First-principles data

Crystal & System & Functional & Remark & 0 K dissociation energy [eV] \\
\hline
reaction SbS⁻(g) → Sb(g) + S⁻(g) & - & ωB97M-V//ωB97X-D3(BJ) & not checked against measurements & 3.24 \\
SiH₃ + NH₂⁺ product channel in the gas-phase dissociation of SiH₃(NH₂)⁺ & - & ωB97M-V//ωB97X-D3(BJ) & not checked against measurements & 6.03 \\
gas-phase dissociation RhMeCl⁻ → RhCl⁻ + CH3 & - & ωB97M-V//ωB97X-D3(BJ) & not checked against measurements; spin-contaminated & 2.68 \\
gas-phase dissociation (CF3)2CHOH⁻ (rearranged) → CF3CHCF3 + OH⁻ & parent molecule: hexafluoroisopropanol & ωB97M-V//ωB97X-D3(BJ) & not checked against measurements & 2.52 \\